First-principles data

- Ga4AsN3 (space group P-43m): PET-OMat-S (machine-learned potential) ΔH_mix relative to GaAs (F-43m) and GaN (F-43m) 279.8 meV atom⁻¹